DFT results

[PBEsol on r²SCAN geometries] hexagonal WC (space group P6̄m2), Na dissolved, Δμ_i ≤ 0 and vacancy E_f ≥ 0 as the only bounds on the rich limits, no limits from other compounds (remark: the same calculation in r2SCAN missed its lab check; may not be converged with the cell's size; this route is in doubt): equilibrium activation energy of diffusion by W vacancies, from its most stable site (W-rich) = 9.47 eV, equilibrium activation energy of diffusion by W vacancies, from its most stable site (C-rich) = 8.98 eV
[DD-PBE0 on HSE06 geometries] 4H-SiC, Cr_{Si}, 4H polytype, charge -2, spin 2, on the quasi-cubic site of Si, about C3v symmetry, nucleus: Cr with 4 C at 2.05 to 2.07 Å, part of the defect and with the most spin (remark: not checked against measurements): quadrupole coupling eQVzz/h of ⁵³Cr = -39.1 MHz
[HSE06] monoclinic ordered In₀.₁₂₅Al₀.₈₇₅N (space group Cm), Mg_{In}, ordered phase of the alloy: distance from the Mg atom to its nearest neighbour, N (charge 0) = 1.98 Å, displacement of the Mg atom from the lattice site (charge 0) = 0.06 Å, distance from the Mg atom to its nearest neighbour, N (charge -1) = 2.01 Å, displacement of the Mg atom from the lattice site (charge -1) = 0.02 Å
[r2SCAN] β-Ga₂O₃ (C2/m) with 2.78% H occupancy of the O sublattice (N_H = 1.6×10²¹ cm⁻³), periodic array of neutral dopants, site beside 3 Ga (1 of them tetrahedral), at the undoped r2SCAN lattice, site symmetry m (remark: the same calculation in HSE06 missed its lab check; another form is close in energy, and other methods may prefer it): change from spin-orbit coupling in the optical effective mass (undoped host with as many electrons in rigid bands) = 0.0 %